Compound & Symmetry & Functional & Result \\
\hline
Zn$_{2}$Sn$_{2}$AsP$_{3}$ & C2 & DFT-r2SCAN & electronic permittivity 11.2; ionic permittivity 2.25; refractive index 3.34; birefringence 0.044; reflectance below the gap 0.291; electronic polarisability 34.3 Å³ per formula unit \\
YSiF7 & P21 & DFT-r2SCAN & electronic permittivity 2.10; ionic permittivity 4.15; refractive index 1.45; birefringence 0.012; reflectance below the gap 0.034; electronic polarisability 7.14 Å³ per formula unit \\
Ba2SnS3F2 & Pnma & DFT-r2SCAN & electronic permittivity 4.05; ionic permittivity 5.47; refractive index 2.01; birefringence 0.104; reflectance below the gap 0.113; electronic polarisability 23.1 Å³ per formula unit \\
CaMg$_{3}$SiN$_{4}$ & I4$_{1}$/a & DFT-r2SCAN & electronic permittivity 4.61; ionic permittivity 9.62; refractive index 2.15; birefringence 0.069; reflectance below the gap 0.133; electronic polarisability 14.1 Å³ per formula unit \\
BaMg$_{2}$(PO$_{4}$)$_{2}$ & R$\bar{3}$ & DFT-r2SCAN & electronic permittivity 2.74; ionic permittivity 6.07; refractive index 1.66; birefringence 0.002; reflectance below the gap 0.061; electronic polarisability 13.8 Å³ per formula unit \\
BaY2CuO5 & Pnma & r²SCAN and HSE06 & electronic permittivity 4.18; ionic permittivity 13.4; refractive index 2.04; birefringence 0.053; reflectance below the gap 0.118; electronic polarisability 15.1 Å³ per formula unit \\
LiPb2B5O10 & P21/m & DFT-HSE06 & electronic permittivity 3.26; refractive index 1.80; birefringence 0.042; reflectance below the gap 0.082; electronic polarisability 20.9 Å³ per formula unit \\
InAl$_{3}$As$_{4}$ & P$\bar{4}$3m & DFT-HSE06 & electronic permittivity 8.82; refractive index 2.97; birefringence 0.000; reflectance below the gap 0.246; electronic polarisability 33.3 Å³ per formula unit \\